Simulation summary

HSE06 at r2SCAN's lattice gives C on Si's site next to interstitial H in diamond cubic Si in Fd-3m (charge 0, C3v symmetry, local vibrational mode: the 2nd highest of 4, a bend or wag of H across its bond to C, 2-fold degenerate) a harmonic vibrational frequency (64-site supercell, single k-point) of 952 cm-1.

r²SCAN gives the carbon–fluorine complex (C(Si)–F(O)) in low quartz (SiO2) (charge +1, C1 symmetry, local vibrational mode: the 2nd highest of 4) (remark: its lab check passed, but had no case like this) a harmonic vibrational wavenumber of 1506 cm-1 and a harmonic frequency with ¹³C substituted for ¹²C at the defect C atom of 1467 cm-1.